First-principles data

Calculations on the (11$\bar{2}$0) surface plane of LuGaO$_3$ (#161) (10.8 Å slab) with r2SCAN yield a surface energy of 1.36 J/m2. With MACE-MPA-0 (machine-learned potential), we obtain for the (110) surface of zinc-blende BP (F-43m) (16.1 Å film) a surface energy of 1.70 J/m2. Calculations on the (010) surface of delta-CsPbI3 (Pnma) (9.5 Å film) with PBEsol yield a surface energy of 0.16 J/m2. Calculations on the (010) surface plane of TlSbSn$_2$O$_6$ (#38) (8.6 Å slab) with PBEsol yield a surface energy of 0.66 J/m2. With PET-MAD-S 1.6+D3(BJ) (machine-learned potential), we obtain for the (100) surface plane of Ga$_2$AlP$_3$ (#119) (7.7 Å slab) a surface energy of 1.08 J/m2. With PBE, we obtain for the (010) surface plane of Ga$_3$Al$_2$P$_4$As (#8) (7.8 Å slab) (remark: doubtful: it includes the strain energy of another functional's geometry) a surface energy of 0.77 J/m2. With PBE, we obtain for the (100) surface plane of PtPdGeSi (#31) (7.2 Å slab) (remark: doubtful: it includes the strain energy of another functional's geometry) a surface energy of 1.27 J/m2. With PBE, we obtain for the (0001) surface plane of In (#194) (8.3 Å slab) a surface energy of 0.30 J/m2. In experiments on In (I4/mmm), the mean surface energy is 0.674 J/m² (high temperature, near melting point).